Calculated properties

Ba2NiF6 (space group P-3m1), (10-10) surface, 9.9 Å film
functional: r2SCAN meta-GGA
net spin moment: 0.22 μB per atom

LaYCu2Si2 (space group No. 164)
functional: PET-OMat-S (machine-learned potential)
lowest zone-centre optic mode frequency (negative when imaginary): 71.01 cm^-1

cadmium diarsenide (space group No. 98), Cd-site W, substituted fraction x = 1/8
functional: HSE06 hybrid DFT
calculated energy gap between occupied and unoccupied states: 0.085 eV
total spin moment ms of the cell: 2 Bohr magnetons
highest spin moment of any atom: 1.366 Bohr magnetons

BiSb3Se4Te2 (space group No. 8), two-dimensional crystal, 2L
functional: r²SCAN+D3(BJ)
remark: doubtful
E_vac − E_CBM: 4.62 eV

Mo (space group Im-3m), Cd substituting for Mo, 1 in 32
functional: DFT-LDA
remark: doubtful
density of states within about 0.4 eV of the Fermi energy: 0.643 states/eV per atom

InGa3PSb3 (010) surface (space group No. 1), 8.5 Å thick
functional: r2SCAN meta-GGA
ionization energy: 4.91 eV

Mg3Y3CuGe2 (space group No. 189)
functional: WC
remark: doubtful: it includes the strain energy of another functional's geometry
heat of formation: -0.63 eV/atom

NiAg2CuO4 (space group P2/m)
functional: vdW-DF
remark: doubtful: the smearing may have much effect on the result
highest spin moment of any atom: 0.001 Bohr magnetons